At the DFT (r2SCAN) level, Zr7C3N4 in R-3m (-0.5% uniaxial strain along [11-20]) shows a lattice parameter a of 3.286 Å, a c-axis lattice parameter of 56.29 Å, a volumetric mass density of 6.937 g/cm^3, a ⟨d_NN⟩ of 2.294 Å, a distance from carbon to the closest atom in its first coordination shell of 2.285 Å and a first-shell C bond distance (max.) of 2.357 Å.
At the rVV10 level, CBrN in R3m shows a bulk elastic modulus of 14 GPa.
At the DFT-PBEsol level, Sr2CaBN3 in P4/mmm shows an average electron effective mass of 0.29 m_0.
At the DFT (LDA) level, TaMnIrNi in Pmmm (remark: doubtful) shows a ΔH_f of -0.4 eV/atom.
At the DFT-PBEsol level, stannite Cu2HgSiTe4 in I-42m (+2% uniaxial strain along [100]) shows an average volume per atom of 27 Å³/atom.
According to PET-OMAD-S (machine-learned potential), La3In2Ge4 in C2/m has a min. optical phonon freq. at Γ (imag. as negative) of -28.54 cm-1.
At the DFT (r2SCAN) level, K2NbCl2Br4 in C2/m (at 0.5 GPa) shows a first-shell K bond distance (max.) of 3.694 Å and a ΔV/V_0 of -2.977 %.
At the DFT (r2SCAN) level, RbLi2CrO4 in I-42m (spins ferromagnetic) shows a ΔH_f of -2.1 eV/atom.
According to DFT (r2SCAN), Sc3IrGaAl2SnGe in Ima2 has an electronic density of states near the Fermi level (within about 0.4 eV) of 0.310 states/eV per atom.
According to vdW-DF2, Pt2Co3Ni2Al7 in P2/m (+3% shear strain between [010] and [100]) has a net magnetic moment μ of 0.2 μB/atom.
According to SevenNet-0 (machine-learned potential), Cs2NaNbOF5 in I4mm (+0.5% uniaxial strain along [110]) has a ΔE vs. the undeformed cell of 0.051 meV/atom and an axial stress under uniaxial loading (tensile positive) of 0.181 GPa.
At the EAM (force field) level, AgNi3Cu3Al in R3m shows an average volume per atom of 13 Å³/atom.
At the DFT-PBEsol level, V8Ga4BC3 in R3m (+0.8% biaxial strain in the (0001) plane) shows an average volume per atom of 12 Å³/atom.
At the DFT (LDA) level, VPd3 in P63/mmc shows a net magnetic moment μ of 0.0 μB/atom.
According to HSE12s, NiPdIn2 in Pmm2 (remark: doubtful: it includes the strain energy of another functional's geometry) has a total energy with respect to the Pmmm-ordered phase of 1.362 meV/atom.
According to rVV10, VW2Se6 in P-31m has a min. optical phonon freq. at Γ (imag. as negative) of -104.6 cm-1.
According to hybrid DFT (HSE06), RhCu6Pt in P-6m2 has an average volume per atom of 13 Å³/atom.
According to DFT (r2SCAN), MgIr2Se6 in Cmmm has a ΔH_f of -0.3 eV/atom.
According to SevenNet-l3i5 (machine-learned potential), ScMnGe in P4/nmm has a min. optical phonon freq. at Γ (imag. as negative) of 86.44 cm-1.
According to MACE-MPA-0 (machine-learned potential), Ta2NbW8 in C2/m has a bulk elastic modulus of 334 GPa.
According to DFT (r2SCAN), MoIr2 in P6/mmm has a volumetric mass density of 17.84 g/cm^3, a ⟨d_NN⟩ of 2.584 Å, a lattice parameter a of 4.353 Å, a c-axis lattice parameter of 2.725 Å and a mean distance between the iridium site and the 11 closest atoms of 2.740 Å.
At the DFT-PBEsol level, Fe2BiO in I41/amd shows a net magnetic moment μ of 0.0 μB/atom.
At the G0W0+BSE level, TlVF8 in Amm2 (+2% uniaxial strain along [001]) shows a binding energy E_bind of the lowest momentum-direct exciton of 2.395 eV and an energy of the first bright exciton of 3.586 eV.
According to TM, Rh3PtAl4 in R-3m has a calculated energy band gap of 0.0 eV.